Calculated properties

Q: What does RPBE//rev-vdW-DF2 give for the reaction AlI3* → AlI2* + I* on Al-terminated θ-CuAl2(001) precovered with 1.1 iPr-amd per nm² (1.83 nm² cell, iPr-amd: N,N'-diisopropylacetamidinate) (remark: the surface itself rearranges; the layer rearranges into a higher form than its reference, and a lower one may exist; the clean surface's value is doubtful; the clean surface's cell may differ in width)?
A: The ΔETS relative to the clean surface (gas-phase reference for both) is 0.37 eV.

Task: estimate the optB88-vdW//rev-vdW-DF2 result for the surface reaction (CH₃)₂NNH₂* → CH₃N(CH₂)NH₂* + H* on the (111) face of rhodium at an initial methylcyclopentadienyl (MeCp) coverage of 1.9 nm⁻² (1.57 nm² cell) (remark: the same calculation in rev-vdW-DF2 missed its lab check on clean surfaces' barriers; the clean surface's cell may differ in width).
Answer: ΔETS relative to the clean surface (gas-phase reference for both) 0.37 eV

Q: What does PBEsol on HSE06 geometries give for the vacancy-Zr pair (v_{N}–Zr_{Al}) in AlN (charge 0, spin 1, about Cs symmetry, nucleus: Al with 4 N at 1.88 to 1.90 Å, 3.31 Å from the atom with the most spin, mean of 2 alike) (remark: the sign means little, as η is near 1)?
A: The quadrupole coupling constant CQ(²⁷Al) is -1.72 MHz.

Q: What does TASK on r2SCAN geometries give for AlP (F-43m) with Se replacing 3.12% of the P atoms (7.6×10²⁰ cm⁻³) (periodic array of neutral dopants, at the undoped r2SCAN lattice, no spin-orbit coupling) (remark: not checked against measurements)?
A: The energy shift of the top of the valence band on doping, with the cores of the host atoms lined up is -0.061 eV, the Bloch spectral weight of the VB edge is 99 %, the selenium character of the valence band edge is 1.2 %, the energy shift of the bottom of the conduction band on doping, with the cores of the host atoms lined up is -0.078 eV, the Bloch character retained by the conduction band edge is 99 % and the Se contribution to the conduction band minimum is 1.9 %.

Q: What does r2SCAN+rVV10 give for a bilayer of GaSe-type Ga2SSe (S-Ga-Ga-Se from the bottom) on GaS in AbbA CbbC stacking (sites lettered from the bottom, anions in capitals, strained to a common lattice) (remark: not checked against measurements)?
A: The valence band maximum with respect to the top-side vacuum level, at 0.14 of the Γ→K distance is -5.908 eV, the layer 1 character of the valence-band maximum (bottom layer = 1) is 52 %, the layer 2 character of the valence-band maximum (bottom layer = 1) is 48 %, the E_CBM at M w.r.t. the vacuum above the top surface is -3.613 eV, the CBM weight on layer 1 from the bottom is 64 % and the CBM weight on layer 2 from the bottom is 36 %.

Task: estimate the r2SCAN-D4//ωB97X-D3(BJ) result for the gas-phase dissociation YCp2(SH) → YCp2 + SH (remark: not checked against measurements).
Answer: bond strength (BDE, 0 K) 4.20 eV

Task: estimate the DFT-r2SCAN result for an added fluorine atom in amorphous Ta₅₀Si₂₀N₃₀ (in one cell, at the most stable site, with nearby atoms Ta 2.14, Ta 2.17, Ta 2.20 Å away) (remark: a most stable site has a host atom moved to another place, and a lower one may have been missed; a learned potential made the glass).
Answer: F Bader charge -0.81 e, approximate V̄_F per atom 7.7 Å^3 and displacement of the most displaced host atom (N) 2.29 angstrom

Task: estimate the G0W0@ωB97X-D3(BJ)//ωB97X-D3(BJ) result for gaseous AsCl2(hmds) (name: (bis(trimethylsilyl)amino)dichloroarsine) (remark: not checked against measurements).
Answer: binding energy of occupied level 18 counted down from the HOMO, degenerate levels counted once 22.2 eV, binding energy of occupied level 19 counted down from the HOMO, degenerate levels counted once 23.1 eV, binding energy of occupied level 20 counted down from the HOMO, degenerate levels counted once 24.4 eV, binding energy of occupied level 21 counted down from the HOMO, degenerate levels counted once 24.9 eV and binding energy of occupied level 22 counted down from the HOMO, degenerate levels counted once 26.5 eV